Calculated properties

We ran r²SCAN on barium lithium silicide (BaLi2Si) [P6_3/mmc] and found that its crystal density is 3.058 g cm⁻³, its average nearest-neighbor distance ⟨d_NN⟩ is 2.767 angstrom, its lattice constant a is 4.559 angstrom, its lattice parameter c is 10.82 angstrom and its ⟨d_NN⟩ (Li site, 6-fold coordination) is 2.701 angstrom. Measurements on BaLi2Si (Pmmn) find a density of 2.99 g/cm³ (X-ray density).
We ran SevenNet-0 (machine-learned potential) on InAl4NAs4 [Imm2] (remark: without LO-TO splitting) and found that its ω_max(Γ) is 553 cm^-1.
We ran EAM (force field) on hcp Mg [P63/mmc] (+1% biaxial strain in the (0001) plane) and found that its elastic strain energy is 1.271 meV per atom and its mean in-plane stress σ_∥ (positive = tensile) is 0.888 GPa.
When LuAu2 intermetallic [P6/mmm] (uniaxially strained by +1.2% along [0001]) is calculated with PBEsol, the lowest ω_opt(Γ) (< 0 if imaginary) is 48.19 cm^-1.
When Zr3Pd3Al2Ga intermetallic [Amm2] is calculated with MACE-MPA-0 (machine-learned potential) (remark: doubtful: it relaxed to a cell whose proportions differ from the given one's by over 8%), the formation energy from the elements is -0.8 eV atom⁻¹.
When NbMo3Se6Te2 [P3m1] is calculated with HSE06+D3(BJ) (remark: doubtful: it includes the strain energy of another functional's geometry), the formation energy from the elements is -0.7 eV atom⁻¹.
When HgTe (mercury telluride) [F-43m] ((110) plane strained biaxially by -3%) is calculated with PET-MAD-S 1.6 (machine-learned potential), the elastic strain energy is 11.08 meV per atom and the mean in-plane stress σ_∥ (positive = tensile) is -1.777 GPa.
When cobalt copper silicide (Co2CuSi2) [R3m] is calculated with PBEsol, the volume per atom is 11 Å^3/atom.
When Rh2CuGe [Fm-3m] is calculated with PBEsol+DMFT, the maximum PM-phase persistent d-shell moment is 0.044 Bohr magnetons, the largest equal-time local magnetic moment of any d shell is 1.164 Bohr magnetons and the QP mass enhancement is 1.127.
We ran PET-OMAD-S (machine-learned potential) on gold copper bromide (AuCuBr6) [P3] and found that its aggregate shear-wave velocity V_S is 1.211 km/s and its elastic Debye temperature θ_D is 136.3 K.
We ran PET-OMat-S (machine-learned potential) on strontium scandium iron oxide (SrSc2FeO6) [R-3] and found that its volume per atom is 13 Å^3/atom.
When Hf2IrPtCu2Al2 [P4mm] is calculated with MS0, the electronic DOS in a window of about ±0.4 eV centered on the Fermi energy is 0.356 states/eV per atom.
When C6Cl2P2S4 [P2_1/c] is calculated with SOGGA11, the calculated E_gap is 0.3 eV.
We ran HSE06+D3(BJ) on C14H4Te12 [P-1] and found that its calculated E_gap is 0.6 eV.
When Co3Ni4 intermetallic [R3] (+4.5% shear, axes [1-100] and [0001]) is calculated with MEAM (force field), the elastic strain energy is 5.658 meV per atom and the shear stress τ is 3.694 GPa.
We ran r²SCAN on CuIrNi2Al4 [Pmm2] and found that its calculated E_gap is 0.0 eV.